[DFT (PBEsol)] Zr2CN (space group R-3m), (0001) plane strained biaxially by +0.75%: cell volume per atom = 12 Å³ per atom
[DFT (PBEsol)] BaB6 (barium hexaboride) (space group Pm-3m), (111) plane strained biaxially by +3% (remark: without LO-TO splitting): highest-frequency Γ mode without LO–TO splitting = 1056 1/cm
[DFT (PBEsol)] A15 vanadium-gallium: near-Fermi-level density of states (DOS, window half-width ≈ 0.2 eV) = 1.863 states/eV per atom, spin polarization P close to the Fermi level = -0.67 %, largest single-site spin moment (m_max) = 0.066 μB
[DFT (PBEsol)] AuPtGe2 (space group Pnnm): near-Fermi-level density of states (DOS, window half-width ≈ 0.2 eV) = 0.380 states/eV per atom